amorphous HfO2 with 6.7 OH per nm², reaction C8H17S* + H* → OctSH at a full inhibitor layer of 1-octanethiol (bound by OctSH + OH* → C8H17S* + H2O; 4.2 per nm²), 1.19 nm² cell by optB88-vdW//r2SCAN+rVV10 (remark: r2SCAN+rVV10 missed its lab check on layers' densities and losses; one patch of a glass that a learned potential made) => energy barrier 0.61 eV, reaction energy to the adsorbed products -0.34 eV, reaction energy after desorption of the gaseous product 1.56 eV, ΔE_des (gaseous product) 1.90 eV
a-SiO2 (4.1 OH/nm²), reaction O-H* + CoCp(CO)2 → O-Co(CO)2* + CpH (CoCp(CO)2 = dicarbonyl(cyclopentadienyl)cobalt) at a full inhibitor layer of (dimethylamino)trimethylsilane (bound by SiMe3(NMe2) + H* → SiC3H9* + C2H7N; 2.8 per nm²), less one molecule per cell,, cell footprint 1.45 nm², gas pressure set to 10 Pa by transition-state theory on ωB97M-V//r2SCAN+rVV10 (remark: not checked against measurements; one patch of a glass that a learned potential made; the slab has a lower form; with estimated vibrations) => log k (base 10, k in s⁻¹) for the surface reaction from the adsorbed state at 250 °C -10.9
bare Ru(0001), full inhibitor layer of imidazole (bound by imidazole → C3H3N2* + ½ H2), 1.57 nm² cell, 4.4 molecules per nm² by rev-vdW-DF2//r2SCAN+rVV10 (remark: r2SCAN+rVV10 missed its lab check on layers' densities and losses; this form may be reached only by further steps) => mean energy of reaction per molecule -1.01 eV
bare W(110), MoCl5 adsorbed on a full inhibitor layer of benzoic acid (bound by PhCOOH → C7H5O2* + ½ H2; 2.0 per nm²), 1.48 nm² cell, gas at 10 Pa by transition-state theory on rev-vdW-DF2//r2SCAN+rVV10 (remark: not checked against measurements; the inhibitors move aside, over an unknown barrier; with estimated vibrations) => log₁₀ of the equilibrium fractional surface coverage of the undissociated molecule at 400 °C, reactions excluded -4.0
bare Cu(110), reaction Ru(tmm)(CO)3 → Ru(CO)3* + tmm* (Ru(tmm)(CO)3 = tricarbonyl(trimethylenemethane)ruthenium), 1.08 nm² cell, gas at 10 Pa by transition-state theory on r2SCAN+rVV10 (remark: this method missed its lab check on sticking probabilities; a higher saddle may lie on the way; crowded by its periodic images; the adsorbed molecule has a nearly broken bond; the product can fall back, so it assumes a further step that takes 1 s) => log10(net TOF / s⁻¹) at 150 °C, without competing reactions 4.2, log10(net TOF / s⁻¹) at 250 °C, without competing reactions 4.1, log10(net TOF / s⁻¹) at 350 °C, without competing reactions 3.9, log10(net TOF / s⁻¹) at 450 °C, without competing reactions 3.6
pristine (100) surface of TiN, reaction [C6H13BO2]* + Ru(tmm)(CO)3 → [C6H13BO2]Ru(tmm)(CO)2* + CO (Ru(tmm)(CO)3 = tricarbonyl(trimethylenemethane)ruthenium) at a full inhibitor layer of pinacolborane (bound by HBpin → HBpin*; 2.2 per nm²), 1.78 nm² of surface per supercell by rev-vdW-DF2//r2SCAN+rVV10 (remark: not checked against measurements; a structure isn't fully relaxed; from a constrained structure, not a true saddle; other bonds change too) => saddle-point energy relative to the isolated reactants 3.69 eV, activation energy from the adsorbed state 4.02 eV